DFT results

At the r²SCAN+rVV10 level, a polar Pca2_1 ZrO2(001) slab between the (110) faces of two molybdenum electrodes shorted together (8 cation planes thick, bcc Mo strained to fit the film, abrupt single-domain model, polarization counted from cubic fluorite, with 1/2 O removed and 1/2 N added for each outermost cation at its top interface, polarized toward the top interface, at the interface that the polarization points toward) (remark: not checked against measurements; the film reconstructed here) shows a Zr(film)–Mo(electrode) contacts per unit interface area of 27.5 per nm², a shortest contact distance between film Zr and electrode Mo atoms of 2.77 angstrom and a mean separation of film Zr and electrode Mo atoms in contact across the interface of 3.22 angstrom.